Relaxed structures from a DFT study of perovskite SrTiO3 with 2 Nb for Ti and 1 Sr vacancy in 8 formula units; lowest arrangement found, stress-free

They can include metastable forms, forms that only their symmetry keeps from distorting, and reference structures, such as a clean host or a free molecule. Many lattices were held, and may come from another functional. Learned potentials proposed many of the starting structures, and made any amorphous part.

A crystal, started in the perovskite structure (Nb2Sr7Ti6O24), relaxed in PBEsol with the lattice free:
{"group": "P2", "cell": {"a": 7.765, "b": 7.894, "c": 7.783, "beta": 90.13}, "sites": [["Nb", "2e", 0.2415, 0.2461, 0.2413], ["O", "2e", 0.0003, 0.7531, 0.2496], ["O", "2e", 0.0018, 0.2469, 0.7035], ["O", "2e", 0.2171, 0.2385, 0.9983], ["O", "2e", 0.243, 0.7471, 0.4996], ["O", "2e", 0.2476, 0.997, 0.2526], ["O", "2e", 0.2488, 0.001, 0.7479], ["O", "2e", 0.2597, 0.497, 0.2576], ["O", "2e", 0.2605, 0.4972, 0.7427], ["O", "2e", 0.2636, 0.7544, 0.0006], ["O", "2e", 0.2912, 0.2452, 0.5006], ["O", "2e", 0.4992, 0.7515, 0.2581], ["O", "2e", 0.4994, 0.2456, 0.7894], ["Sr", "1a", 0, 0.9715, 0], ["Sr", "1b", 0, 0.5036, 0.5], ["Sr", "1b", 0, 0.9794, 0.5], ["Sr", "1c", 0.5, 0.5014, 0], ["Sr", "1c", 0.5, 0.9841, 0], ["Sr", "1d", 0.5, 0.502, 0.5], ["Sr", "1d", 0.5, 0.9802, 0.5], ["Ti", "2e", 0.2464, 0.7286, 0.754], ["Ti", "2e", 0.2485, 0.7392, 0.2483], ["Ti", "2e", 0.2535, 0.2351, 0.7445]]}
